Computed values

[r²SCAN shifted to the HSE06 gap] Ba3CdO6Ru in R-3c: ordinary index no at 589 nm (E ⊥ c) = 2.38, index of refraction for c-polarized light (589 nm) = 3.73
[HSE06] SrHfS3 in P21/m: computed band gap = 1.84 eV
[r²SCAN] AgRhSn4 in I4/mcm: interband contribution to ε2 at 0.5 eV = 57, interband contribution to ε2 at 0.75 eV = 50, interband contribution to ε2 at 1 eV = 49, interband contribution to ε2 at 1.25 eV = 40, interband contribution to ε2 at 1.5 eV = 41, interband contribution to ε2 at 2 eV = 29
[r²SCAN+rVV10 shifted to the HSE06 gap] BiLaOSe2 in P4/nmm: ordinary index no at 589 nm (E ⊥ c) = 3.38, index of refraction for c-polarized light (589 nm) = 3.53
[r²SCAN] Al9HfY2 in P4/mmm: Y 4d electron count per atom (filled states) = 2.7, mean energy of the filled yttrium 4d states measured from the Fermi level = -2.56 eV, Hf 5d electron count per atom (filled states) = 3.5, mean energy of the filled hafnium 5d states measured from the Fermi level = -2.76 eV, Al 3p electron count per atom (filled states) = 2.0, mean energy of the filled aluminum 3p states measured from the Fermi level = -3.56 eV
[r²SCAN] dolomite-type SrSn(BO3)2 in R-3: K/G = 2.24, longitudinal sound velocity vL = 6.46 km/s, shear-wave speed cs = 3.42 km/s, average speed of sound = 3.82 km/s, TD = 498 K, κ_min = 1.4 W/m·K
[r²SCAN+rVV10] Cs2Na3Cl5 in Immm: electron effective mass along [100] = 0.51 mₑ, electron m* (∥ b) = 0.54 mₑ, electron m* (∥ c) = 0.79 mₑ
[r²SCAN] Mg2HfPd3 in P4/mmm: L* = 77, CIE 1976 a* coordinate = 2, b* value = 5, C* = 6
[r²SCAN] EuLi4N2 in I41/amd: interband contribution to ε2 at 0.5 eV = 7.8, interband contribution to ε2 at 0.75 eV = 5.9, interband contribution to ε2 at 1 eV = 4.4, interband contribution to ε2 at 1.25 eV = 5.6, interband contribution to ε2 at 1.5 eV = 4.0, interband contribution to ε2 at 2 eV = 3.0
[r²SCAN+U] O2V in Cc: C44 = 55.5 GPa, C55 = 56.8 GPa, C66 = 49.6 GPa, C15 = -3.8 GPa, C25 = -20.9 GPa, C35 = 21.6 GPa
[r²SCAN] ordered SrPd2Sb1.5As0.5 in P-4m2: (ρλ)_max (worst transport axis) = 53.4 ×10⁻¹⁶ Ω m²
[r²SCAN] Sc2Pd4CuSn in R-3m: cell volume per atom = 16.4 Å3/atom
[r²SCAN] Na3Cu2US6 in C2/m: net magnetization = 0.07 Bohr magnetons per atom
[r²SCAN] Ir3Si7Sr in R-3c: plasma energy ħω_p = 2.18 eV, √⟨v_F²⟩ = 3.25 ×10⁵ m/s, product of resistivity and mean free path = 36.6 ×10⁻¹⁶ Ω m², lowest free-carrier plasma energy = 1.90 eV, maximum plasma energy ħω_p = 2.31 eV, resistivity scaling figure of merit ρλ for the best axis = 31.4 ×10⁻¹⁶ Ω m²
[r²SCAN+U] CaNiO4Y in I4mm: average volume of calcium atoms by Bader partitioning = 11.5 Å^3, average volume of yttrium atoms by Bader partitioning = 12.5 Å^3, average volume of nickel atoms by Bader partitioning = 6.8 Å^3, average volume of oxygen atoms by Bader partitioning = 12.4 Å^3
[r²SCAN+rVV10] Bi3S2Te in P-3m1: mean energy of the filled tellurium 5p states measured from the Fermi level = -3.06 eV, S 3p electron count per atom (filled states) = 4.7, mean energy of the filled sulfur 3p states measured from the Fermi level = -3.46 eV